crystal & symmetry & system & theory & result \\
\hline
orthorhombic NiPtIrHf & Pmmm, no. 47 & - & MACE-MPA-0 (machine-learned potential) & lowest optical-branch frequency at the BZ center (negative for an imaginary mode) 115.0 1/cm \\
orthorhombic AlZnMoTi & Pmmm, no. 47 & - & PBEsol & lowest optical-branch frequency at the BZ center (negative for an imaginary mode) 149.9 1/cm; electron-phonon coupling parameter 0.426; electron MFP at 300 K 7.189 nm \\
NbZrCN & R3m & on the lattice of VZrCN & PBEsol & lowest optical-branch frequency at the BZ center (negative for an imaginary mode) 202.4 1/cm \\
tetragonal Al2GaFe3 & P4/mmm, no. 123 & -3.6% biaxial strain in the (001) plane & PBEsol & lowest optical-branch frequency at the BZ center (negative for an imaginary mode) 161.4 1/cm \\